Computed values

formula	symmetry	functional	result	measured
rhombohedral BiAlO3	R3c	r²SCAN+rVV10	calculated density 8.59 g cm⁻³; formation energy with respect to competing phases 29 meV per atom; cohesive energy Ec 5.29 eV/atom	density 8.201 g/cm³ (perovskite, from unit-cell volume)
Y2NiZn16	R3m	r²SCAN	V/N 15.2 Å³/atom	-
CuPtY	Pnma, No. 62	r²SCAN	net spin moment 0.00 μ_B/atom	-
YGa3S6	R-3	r²SCAN	formation enthalpy -1.07 eV/atom	-
HfTe4	P4/mcc, No. 124	r²SCAN+rVV10	net spin moment 0.00 μ_B/atom	-
Zn2SiTe4	I-42m	HSE	calculated band gap Eg 1.96 eV	-
OsSr2H6	Fm-3m, No. 225	AFQMC on cohesion (with the RPA's size correction)	atomisation energy per atom calculated with AFQMC 3.57 eV/atom; relative correlation contribution to the cohesive energy 34 %	-
ZnMnGe(001) slab	P4/nmm, No. 129	r²SCAN	surface energy 0.92 J/m²	-
GaHgSbTe	R3m, No. 160	r²SCAN+rVV10	net spin moment 0.00 μ_B/atom	-
BaSF	C2/m, No. 12	derived from diffusion Monte Carlo on cohesion (with LDA's fixed nodes) and from the RPA on formation and cohesion (on r²SCAN's orbitals)	cohesive energy missed by the RPA 0.23 eV/atom	-
SiP2O7	P21/c, No. 14	derived from the RPA on the volume (on r²SCAN's orbitals)	density calculated in the random-phase approximation 3.562 g cm⁻³	density 3.046 g/cm³ (AIII, monoclinic, single crystal, X-ray density, X-ray diffraction)
hexagonal Mg3BN3	-	r²SCAN	formation enthalpy -0.96 eV/atom	-
OsSbTe	P21/c, No. 14	r²SCAN	shear modulus 90 GPa; modulus of elasticity 220 GPa	-
Tm3Dy2Ge4	P21/c, No. 14	r²SCAN	calculated density 8.93 g cm⁻³; formation energy with respect to competing phases -9 meV per atom; density of states at the Fermi energy 0.39 per eV per atom	-
ZnNa2O2	P21/c, No. 14	r²SCAN	calculated density 3.69 g cm⁻³; formation energy with respect to competing phases -4 meV per atom; cohesive energy Ec 3.40 eV/atom	-
Mo3WSe8	P-6m2, No. 187	HSE06, with r²SCAN's spin-orbit correction	calculated band-gap energy (Eg) in the PV cell 1.33 eV	-